Simulation summary

Ba3ZrSn2O9 (space group P4/mmm), neutral Li interstitial, 30-atom cell, from the pure elements by r2SCAN → energy of formation 1.3 eV
TiCo<sub>4</sub>Al (space group F-43m), neutral Co on the Al site (Co<sub>Al</sub>), 24-atom cell, from the pure elements by optB86b-vdW (remark: doubtful: it includes the strain energy of another functional's geometry) → energy of formation 1.3 eV
Ge9Si (space group R3m), neutral Ge vacancy (site 2 of 9), 30-atom cell, Si-rich by PBE (remark: doubtful: it includes the strain energy of another functional's geometry) → energy of formation 1.9 eV
GaAs (space group P-3m1), neutral Ga vacancy (V<sub>Ga</sub>), 36-atom cell, As-rich by PBE → energy of formation 1.3 eV
ordered Sn<sub>0.75</sub>Ge<sub>0.25</sub>O<sub>2</sub> (space group Cmmm), neutral O vacancy (V<sub>O</sub>) (site 1 of 3), 24-atom cell, from the pure elements by MACE-MPA-0 (machine-learned potential) → energy of formation 4.1 eV
Au<sub>2</sub>BiSbTe<sub>4</sub> (space group P1), neutral Au vacancy (V<sub>Au</sub>) (site 1 of 2), 32-atom cell, from the pure elements by PET-MAD-S 1.6 (machine-learned potential) → energy of formation 0.0 eV
ordered MoSe<sub>0.5</sub>Te<sub>1.5</sub> (space group P3m1), neutral Se vacancy (V<sub>Se</sub>), 24-atom cell, from the pure elements by PET-OMat-S (machine-learned potential) (remark: doubtful: it includes the strain energy of another functional's geometry) → energy of formation 3.2 eV
ScCu<sub>2</sub>AlO<sub>4</sub> (space group P2/m), neutral Cu vacancy (V<sub>Cu</sub>) (site 2 of 2), 32-atom cell, from the pure elements by PBE → energy of formation 0.9 eV